- LaHS₂ (P2₁/m), under uniaxial strain of -2% in the [100] direction: DFT-HSE06 (remark: without LO-TO splitting) ω_max(Γ) 2707 1/cm
- BeMgSi₂As₄ (I4̄2m), with the lattice vectors of BeMgGe₂As₄: DFT-PBEsol (remark: without LO-TO splitting) ω_max(Γ) 485 1/cm